Q: What does r2SCAN+rVV10 give for C16H12Cl2N2S3 (C2/c)?
A: The energy above the convex hull is 303 meV atom⁻¹, the cohesive energy of the solid is 4.91 eV per atom and the ρ_calc is 1.61 g/cm^3.